Computed values

When tetragonal (P42/nmc) HfO<sub>2</sub> co-doped with 6.25 at.% Mg and 6.25 at.% Mo (cation basis) (stress-free, one quasi-random Hf28Mg2Mo2O64 cell) is calculated with HSE06 (remark: not checked against measurements; the tetragonal cell is distorted, and is tetragonal only on average), the calculated E<sub>gap</sub> (counting any defect levels) is 3.84 eV. When the short-circuited HfN(111)/Pca2_1-Hf<sub>0.5</sub>Zr<sub>0.5</sub>O<sub>2</sub>(001)/HfN(111) heterostructure with each electrode terminated by its Hf plane (8 cation planes thick, ordered alloy, rock-salt HfN strained to fit the film, abrupt single-domain model, polarization counted from cubic fluorite, polarized from bottom to top, with one O moved from the film's outermost layer into the electrode at the top interface, one per 79 Å², neutral cell, planes counted from the interface that the polarization points away from) is calculated with r²SCAN+rVV10 (remark: not checked against measurements; the electrode is strained by up to 5.3%; the film became distorted at an interface), the N(E<sub>F</sub>) in cation plane 7 is 0.080 per eV per cation and the N(E<sub>F</sub>) in cation plane 8 is 0.31 per eV per cation. When the reaction N<sub>2</sub>H<sub>4</sub>* → NH<sub>2</sub>NH* + H* on Ru(0001) precovered with 1.3 hfac per nm² (1.59 nm² cell, hfac: hexafluoroacetylacetonate) is calculated with optB88-vdW//rev-vdW-DF2 (remark: the same calculation in rev-vdW-DF2 missed its lab check on clean surfaces' barriers; any barrier to entering the layer is left out), the E<sub>TS</sub> relative to the gas-phase reactant is -1.25 eV. We ran r²SCAN with half a core hole on an O atom (of a hydroxyl; neighbours Ga at 1.85 Å (which has 4 O), Zn at 2.00 Å (4 O); H at 0.974 Å; 0.97 Å from the defect) at interstitial H (charge +1; as a hydroxyl; nearest metals Ga at 2.4 Å, Zn at 2.5 Å, Ga at 3.2 Å, Ga at 3.3 Å and In at 3.4 Å) in amorphous InGaZnO4 (cooled at 270 K/ps) (1 eV broadening, energy scale calibrated to ZnO's measured peak) (remark: such values missed their lab check; a learned potential made the glass) and found that its onset energy of the oxygen K-edge NEXAFS spectrum at the 0.25 Mb level is 534.19 eV, its E<sub>centroid</sub> (O K-edge XAS, 528–548 eV) is 540.26 eV and its photon energy hν of the single maximum in the O K-edge photoabsorption cross-section is 538.6 eV. When (Ca, Nb) co-doped layered hexagonal GaN with 25% Ca and 12.5% Nb on the cation sites, layers held flat (stress-free, one quasi-random Ga30Ca12Nb6N48 cell) is calculated with HSE06 on r²SCAN+rVV10 geometries (remark: not checked against measurements), the valence-band maximum relative to that of the wurtzite phase, aligned at the anions is -0.14 eV and the ΔCBM vs. wurtzite, anion alignment is -0.42 eV. We ran r²SCAN+rVV10 on the etch step (*CH2)Si(CH3)3 + HF(g) + H2O(g) → *CH3 + H2O(g) + SiF(CH3)3(g) (HF breaking the last Si-C back bond, with H2O as the proton's relay) on (101)-oriented α-cristobalite SiO<sub>2</sub> with 4.9 single surface silanol groups per square nanometer (1.63 nm² cell) and found that its slab HOMO energy vs. vacuum before the reaction step is -7.14 eV, its vacuum-aligned LUMO level of the starting slab is -1.37 eV, its E<sub>HOMO</sub> − E<sub>vac</sub> of the slab (after the step, any gaseous product desorbed) is -7.98 eV and its slab LUMO energy vs. vacuum after reaction, with any gas-phase product removed is -1.35 eV. When H<sub>2</sub>O<sub>2</sub>(aq) + Ga(OH)<sub>2</sub>(OGaCl<sub>2</sub>(H<sub>2</sub>O))(H<sub>2</sub>O)(aq) → GaCl<sub>2</sub>(OOH)(H<sub>2</sub>O)(aq) + Ga(OH)<sub>3</sub>(H<sub>2</sub>O)(aq) (undissociated molecules at 1 mol/L in pure water, no explicit solvent) is calculated with r²SCAN-D4/SMD//B3LYP-D4 (remark: checked against only a few measurements), the G(products) − G(reactants) at 25 °C is 54.6 kJ mol⁻¹. We ran HISS on interstitial Cl in amorphous In-Ga-Zn oxide (In:Ga:Zn = 1:2:1) (at a site where it rests at charge -1 as a chloride ion, with Cl bonded to Zn at 2.30 Å, In at 2.82 Å, Fermi level at the conduction band minimum, against ½Cl2) (remark: a learned potential made the glass; not checked against measurements; one site in one model) and found that its E^f (q = -1) is -0.49 eV. When decomposition of adsorbed SiHCH<sub>3</sub> to adsorbed CH<sub>3</sub> and adsorbed SiH on Co/Si-terminated CoSi<sub>2</sub>(110) is calculated with rev-vdW-DF2 (remark: this method missed its lab check), the activation energy from the adsorbed reactant is 0.91 eV. When the H-covered 4H-SiC(0001) face (H:Si = 1:1 in the top layer) after 9.2 H per nm² are replaced by I (0.98 nm² cell) is calculated with r²SCAN+rVV10 (remark: a rebuilt layer, which a real surface needn't reach; on the hexagonally stacked one of this polytype's two terraces), the mean QTAIM (Bader) atomic charge in the starting surface, surface Si subsequently bonded to 1 added I is 2.87 e, the average Bader charge on surface Si atoms with 1 added I, after surface modification is 2.63 e, the pre-modification average Si–C back-bond distance (bonds that remain unbroken) at surface Si sites that bind 1 added I is 1.879 Å and the d<sub>bb</sub>(Si–C), mean over intact back bonds, after modification, surface Si bonded to 1 added I is 1.863 Å. We ran HSE06 ΔSCF on r²SCAN geometries on an In atom (with a share of the trapped electrons; neighbours O at 2.08, 2.13 and 2.18 Å; nearest metal In at 2.92 Å; 1.67 Å from the defect) at an O vacancy (charge 0; the missing O was bonded to 4 In; nearest metals In at 1.7 Å, In at 2.1 Å, In at 2.1 Å, In at 2.3 Å and Ga at 3.3 Å) in amorphous InGaZnO_x (In/Ga/Zn molar ratio 3/2/1) (remark: not checked against measurements; a learned potential made the glass) and found that its In 3d BE shift vs. mean In BE of the defect-free film is -0.38 eV. We ran r²SCAN+rVV10//rev-vdW-DF2 on the step in which surface-bound Al(N(CH3)2)3 and RuF5 react to leave Al(N(CH3)2)3F and RuF4 bound to the (110) face of RuAl terminated by aluminum and ruthenium (remark: this method puts whole depositions too far uphill; the energy of spin polarization is rev-vdW-DF2's; the slab's lower magnetic state isn't used) and found that its reaction energy E<sub>rxn</sub>, non-interacting separate adsorbates is -1.39 eV.